AlN (wurtzite), In content 33.3% of cation sites, (0001) film at -1% biaxial strain, one quasi-random Al32In16N48 cell | r2SCAN+rVV10 | ρ 4.976 g cm⁻³ | effective frequency of polar phonons polarized perpendicular to c 600 cm^-1 | effective polar phonon frequency along the c axis 561 cm^-1